DFT results

Q: What does HSE06 on r²SCAN geometries give for a Ga atom (bonded to 5 O at 1.86 to 1.99 Å) in amorphous Ga-Zn mixed oxide with a molar Ga-to-Zn ratio of 1:1 (no defects, quench #8) (remark: such values missed their lab check; a learned potential made the glass)?
A: The ⁷¹Ga quadrupole coupling constant (C_Q) is 11.5 MHz.

Task: estimate the LAK on r²SCAN geometries result for a Ga atom (bonded to 5 O; 2.95 Å from the defect) at interstitial H (charge -1; as H on metal; nearest metals In at 2.0 Å, In at 2.0 Å, Ga at 3.0 Å, Ga at 3.2 Å and In at 3.5 Å) in amorphous In-Ga mixed oxide with a molar In-to-Ga ratio of 2:1 (remark: such values missed their lab check; a learned potential made the glass; usually not the lowest form at this charge; includes a lasting rearrangement of the glass).
Answer: ⁷¹Ga quadrupole coupling constant (C_Q) -28.5 MHz

Task: estimate the r2SCAN result for a Ga atom (bonded to 4 O; 3.84 Å from the defect) at an O vacancy with one H 2.4 Å away (charge -1; as H on metal; the missing O was bonded to 2 Ga and 1 Zn; the metals nearest to the vacant site are Ga at 1.5 Å, Zn at 1.7 Å, Ga at 2.1 Å, Ga at 2.6 Å and Ga at 2.9 Å) in amorphous Ga-Zn mixed oxide with a molar Ga-to-Zn ratio of 5:1 (remark: such values missed their lab check; a learned potential made the glass; metals trap two of the electrons).
Answer: ⁷¹Ga quadrupole coupling constant (C_Q) -11.8 MHz and quadrupole asymmetry parameter η 0.35

Q: What does r2SCAN give for a Ga atom (bonded to 5 O; 3.79 Å from the defect) at an O vacancy (charge 0; the missing O was bonded to 2 Ga and 1 Zn; nearest metals Ga at 1.5 Å, Ga at 1.6 Å, Zn at 1.6 Å, Zn at 3.7 Å and Ga at 3.8 Å) in amorphous Ga-Zn mixed oxide with a molar Ga-to-Zn ratio of 2:1 (remark: such values missed their lab check; a learned potential made the glass)?
A: The ⁷¹Ga quadrupole coupling constant (C_Q) is 13.8 MHz and the quadrupole asymmetry parameter η is 0.47.

Task: estimate the r2SCAN result for a Ga atom (bonded to 4 O at 1.82 to 1.95 Å) in amorphous Ga-Zn mixed oxide with a molar Ga-to-Zn ratio of 1:5 (no defects, quench #3) (remark: such values missed their lab check; a learned potential made the glass).
Answer: ⁷¹Ga quadrupole coupling constant (C_Q) 22.3 MHz and quadrupole asymmetry parameter η 0.84

Q: What does LAK on r²SCAN geometries give for a Ga atom (bonded to 5 O; 3.79 Å from the defect) at an O vacancy (charge +2; the missing O was bonded to 2 In and 1 Ga; nearest metals Ga at 2.1 Å, In at 2.4 Å, In at 2.4 Å, In at 3.5 Å and Ga at 3.7 Å) in amorphous 3:2:1 indium-gallium-zinc oxide (remark: such values missed their lab check; a learned potential made the glass)?
A: The ⁷¹Ga quadrupole coupling constant (C_Q) is 24.7 MHz.

Q: What does HSE06 on r²SCAN geometries give for a Ga atom (bonded to 4 O at 1.83 to 1.87 Å) (the higher in coupling of 2 such) in amorphous Ga2O3 (defect-free, quenched sample 6) (remark: such values missed their lab check; a learned potential made the glass)?
A: The ⁷¹Ga quadrupole coupling constant (C_Q) is -12.6 MHz.

Q: What does LAK on r²SCAN geometries give for a Ga atom (neighbours O at 1.80, 1.80, 1.82 and 1.90 Å; nearest metal Ga at 2.82 Å; 3.75 Å from the defect) at an O vacancy (charge +2; the missing O was bonded to 4 Ga; nearest metals Ga at 2.2 Å, Ga at 2.3 Å, Ga at 3.1 Å, Ga at 3.1 Å and Ga at 3.1 Å) in amorphous In-Ga mixed oxide with a molar In-to-Ga ratio of 1:5 (remark: such values missed their lab check; a learned potential made the glass; includes a lasting rearrangement of the glass)?
A: The ⁷¹Ga quadrupole coupling constant (C_Q) is 26.1 MHz and the quadrupole asymmetry parameter η is 0.69.